First-principles data

r²SCAN predicts that Fe2Pd (Cmmm, #65) (remark: doubtful: it relaxed to a cell whose proportions differ from the given one's by over 8%) has a computed band gap of 0.0 eV.
HSE06 predicts that Bi2In2S3O3 (P1, #1) has a computed band gap of 2.1 eV.
HSE06 predicts that Y3Mg (Pm-3m, #221) has a computed band gap of 0.0 eV.
HSE06 predicts that Cu2GaAlS4 (I-4, #82) has a computed band gap of 2.6 eV.
HSEsol gives Au2Cu3 (I4/mmm, #139) (pressurized to 3 GPa) a computed band gap of 0.0 eV.
LDA predicts that TiAs (titanium arsenide) (P63/mmc, #194) has a computed band gap of 0.0 eV.
HSE06 gives HfAlSi (Fdd2, #43) a computed band gap of 0.0 eV.
HSE06 predicts that CaMg3Se4 (Cm) has a computed band gap of 3.5 eV.
LDA+SOC gives ZrTaN2 (P-3m1, #164) a computed band gap of 0.0 eV.
HSE06 predicts that Rh3PdGa2 (P-3m1, #164) has a computed band gap of 0.0 eV.
DD-r²SCANH gives Na3In3Se2S4 (C2/m, #12) a computed band gap of 3.2 eV.
r²SCAN+D3(BJ)-ATM predicts that Sr2AuBiO6 (C2/m, #12) (-0.8% equibiaxial strain in (010)) has a computed band gap of 1.9 eV.
GGA-PBEsol predicts that RbCd4P2As (R-3m, #166) (+1.5% equibiaxial strain in (0001)) has a computed band gap of 0.0 eV.
HSE06 gives Al2Sc2Zr (I4/mmm, #139) a computed band gap of 0.0 eV.
GGA-PBEsol gives GaAl2P2Sb (Imm2, #44) (at the lattice parameters of GaAl2P2As) a computed band gap of 0.7 eV.
PBEsol+DMFT predicts that NbAg4 (I4/m, #87) (-1% equibiaxial strain in (001)) has a computed band gap of 0.0 eV.